Formula  Space group  System  Functional  Result
wurtzite aluminum nitride  P6₃mc, No. 186  complex of Ga substituting for Al and an Al monovacancy (GaAl–VAl), in the q = -3 charge state  DFT-r2SCAN  Bader charge of N (one atom 1.3 Å from the defect's centre) -2.09 e; Bader charge of N (one atom 2.1 Å from the defect's centre) -2.21 e; Bader charge of N (mean over 2 atoms 2.6 Å from the defect's centre) -2.34 e; Bader charge of Al (mean over 4 atoms 2.7 Å from the defect's centre) 2.41 e; Bader charge of N (mean over 2 atoms 3.1 Å from the defect's centre) -2.25 e; Bader charge of N (one atom 3.7 Å from the defect's centre) -2.37 e
beta-silicon nitride  -  complex of Hf substituting for Si and O substituting for N (HfSi–ON), charge state +1, at the N site with 3 Si neighbors at 1.73 Å  DFT-r2SCAN  Bader charge of N (mean over 2 atoms 3.1 Å from the defect's centre) -2.31 e; Bader charge of Si (one atom 3.2 Å from the defect's centre) 3.09 e; Bader charge of N (mean over 2 atoms 3.3 Å from the defect's centre) -2.31 e; Bader charge of N (one atom 3.5 Å from the defect's centre) -2.32 e